Computed values

Compound; Space group; System; Method; Result; experiment
orthorhombic HoNbO3; #46; temperature: 300; HSE06; κL along c at 300 K (HSE06, phonon BTE) 28.45 W/mK; -
monoclinic CaB2O4 (calcium metaborate); #15; temperature: 300; HSE06; κL along c at 300 K (HSE06, phonon BTE) 2.53 W/mK; -
monoclinic Ge2SiN4; #11; temperature: 300; HSE06; κL along c at 300 K (HSE06, phonon BTE) 58.64 W/mK; -
magnesium metagermanate ilmenite; -; temperature: 300, grain: 20; HSE06; κL along c at 300 K (HSE06, phonon BTE) 13.97 W/mK; -
cubic BeO (beryllium oxide); #216; temperature: 300; HSE06; κL along c at 300 K (HSE06, phonon BTE) 468.12 W/mK; BeO (beryllia, P63mc): thermal conductivity = 260 W/(m K) (298 K)
Mg2ZnF6; P42/mnm; temperature: 300; HSE06; κL along c at 300 K (HSE06, phonon BTE) 9.30 W/mK; -
trigonal CaAs2O6; #162; temperature: 300; HSE06; κL along c at 300 K (HSE06, phonon BTE) 7.52 W/mK; -
hexagonal RaNiO3; #194; temperature: 300; HSE06; κL along c at 300 K (HSE06, phonon BTE) 56.98 W/mK; -
rhombohedral ZnBe4Te5; #160; temperature: 300; HSE06; κL along c at 300 K (HSE06, phonon BTE) 15.43 W/mK; -
hexagonal gallium nitride; -; temperature: 300; HSE06; "κL along c at 300 K (HSE06, phonon BTE) 231.85 W/mK; increase in lattice thermal conductivity on isotopic purification at 300 K (HSE06) 35.6 %"; thermal conductivity = 2 W/(cm K) (single crystal, 1e+18 carriers per cm³, along c, 298 K, n-type, laser flash)
Sn4WO11; P-1; temperature: 300; HSE06; κL along c at 300 K (HSE06, phonon BTE) 17.27 W/mK; -
tetragonal BeAl2SiO6; #137; temperature: 300; HSE06; κL along c at 300 K (HSE06, phonon BTE) 24.34 W/mK; -
AgB3O5; Pna21; temperature: 300; HSE06; κL along c at 300 K (HSE06, phonon BTE) 1.14 W/mK; -
Lu3BiMo2O12; P2/c; temperature: 300; HSE06; κL along c at 300 K (HSE06, phonon BTE) 2.34 W/mK; -
tetragonal BeB2S4; #82; temperature: 300; HSE06; κL along c at 300 K (HSE06, phonon BTE) 77.14 W/mK; -
rhombohedral CoAl3O6; #146; temperature: 300; HSE06; κL along c at 300 K (HSE06, phonon BTE) 38.11 W/mK; -